DFT (PBE) gives the (110) facet of CsCl-type RuSi [No. 221] (16.6 Å thick) (remark: doubtful) an average DOS within approximately ±0.2 eV of the Fermi level of 0.318 states/eV per atom.
DFT-LDA predicts that SnCa₂Ge [No. 38] has an average DOS within approximately ±0.2 eV of the Fermi level of 0.498 states/eV per atom and an average Fermi velocity of 3.931 10⁵ m/s.
DFT (PBE) gives the (11-20) surface of HfTaO4 [R-3m] (5.3 Å film) an average DOS within approximately ±0.2 eV of the Fermi level of 0.227 states/eV per atom.
PBE+D3 predicts that the (110) facet of rock salt CdO (11.8 Å thick) (remark: doubtful) has an average DOS within approximately ±0.2 eV of the Fermi level of 0.131 states/eV per atom.